First-principles data

When a surface O atom (bonded to 2 Si; 2.8 Å below the surface's top heavy atom; one of 14 alike) of amorphous SiO2 with a surface OH density of 4.1 nm⁻² is calculated with r²SCAN+rVV10 (remark: one small patch, and a learned potential made the glass; the surface is metastable, as it has a lower form), the O–Si bond length is 1.61 angstrom.

We ran PBEsol at r²SCAN's lattice on the Hf–O complex (Hf(Si)–O(i)) in β-silicon nitride (defect charge -2, near-Cs geometry, strictly C1) and found that its O–Si bond length at the defect is 1.651 angstrom.

We ran RPBE at r²SCAN's lattice on Al on Si's site next to interstitial O in diamond cubic Si (Fd-3m) (charge -1, C1 but nearly Cs symmetry) and found that its bond length r(O–Si) at the defect centre (64-site cell, one-point Brillouin-zone sampling) is 1.619 angstrom and its bond length r(Al–O) at the defect centre (64-site cell, one-point Brillouin-zone sampling) is 1.724 angstrom.

We ran RPBE at r²SCAN's lattice on an O-on-N antisite in orthorhombic disilicon dinitride oxide (Si2N2O) (Cmc21) (C1 geometry, q = -1) and found that its shortest O–Si bond length at the defect is 1.600 angstrom.